{"formula": "AlNbHfC", "sg": "#164", "case": "neutral vacant Hf site, 32 atoms per supercell", "xc": "r²SCAN", "mean outward shift of the defect site's first shell of neighbours [Å]": 0.091, "largest shift of a host atom [Å]": 0.091}
{"formula": "TaHf₂S₅Se", "sg": "#156", "case": "neutral vacant S site (site 2 of 5), 36 atoms per supercell", "xc": "PBE+D3(BJ)", "mean outward shift of the defect site's first shell of neighbours [Å]": 0.014, "largest shift of a host atom [Å]": 0.030}
{"formula": "Cd3S2Se", "sg": "Imm2", "case": "neutral Cd vacancy (next to 2 S and 2 Se), 30-atom cell", "xc": "r²SCAN", "mean outward shift of the defect site's first shell of neighbours [Å]": -0.453, "largest shift of a host atom [Å]": 0.906}
{"formula": "Ni₃CoSi₈", "sg": "#47", "case": "neutral Ni on the Si site (next to 4 Ni), 24 atoms per supercell", "xc": "GGA-PBEsol", "mean outward shift of the defect site's first shell of neighbours [Å]": 0.156, "largest shift of a host atom [Å]": 0.234}
{"formula": "PtSeTe", "sg": "#156", "case": "neutral vacant Te site, 27 atoms per supercell", "xc": "r2SCAN+D3(BJ)", "mean outward shift of the defect site's first shell of neighbours [Å]": 0.032, "largest shift of a host atom [Å]": 0.120}
{"formula": "Sn₂GeSi", "sg": "#156", "case": "neutral vacant Ge site (next to 4 Sn), 32 atoms per supercell", "xc": "GGA-PBEsol", "mean outward shift of the defect site's first shell of neighbours [Å]": -0.476, "largest shift of a host atom [Å]": 0.527}
{"formula": "spinel Ga₂MgO₄", "sg": "#227", "case": "neutral Mg on the Ga site, 28 atoms per supercell", "xc": "GGA-PBEsol", "mean outward shift of the defect site's first shell of neighbours [Å]": 0.065, "largest shift of a host atom [Å]": 0.080}
{"formula": "InAgCs₂Cl₆ double perovskite", "case": "neutral vacant Cl site, 30 atoms per supercell", "xc": "GGA-PBEsol", "mean outward shift of the defect site's first shell of neighbours [Å]": 0.126, "largest shift of a host atom [Å]": 0.165}